Crystal	Space group	Case	Method	Result
MoTi4HfN6	C2/m	(100) surface, t_film = 9.1 Å	SOGGA	WF 3.4 eV
Sc4ZrPd5	P4/mmm	Mg substituting for Sc (site 2 of 2), 12.5% Mg	r2SCAN meta-GGA	average DOS within approximately ±0.4 eV of the Fermi level 0.704 states/eV per atom
Cu3SbS4	P-43m	Zn_Cu, 1/12 substitution	MACE-MPA-0 (machine-learned potential)	substitution energy E_sub -0.7 eV
ordered Cs0.5Li0.5I	P4/nmm	neutral v_I (6-fold site), 64-atom host supercell	AM05	total spin magnetic moment of the cell 1 μ_B; largest on-site spin moment 0.399 μ_B